Calculated properties

[r2SCAN+rVV10] clean hexagonal La₂O₃(0001), B atom (in B2H6; bonded to 4 H, and to La of the surface) of reacted B2H6 (rearranged), coverage 0.83 × 10¹⁴ cm⁻² (remark: other products may be lower): shortest B-H bond distance = 1.20 Å, maximum bond distance r_max(B–H) = 1.30 Å, B–La(surf) bond length = 3.10 Å, height above the topmost non-hydrogen atom of the adsorbate-free surface = 2.3 Å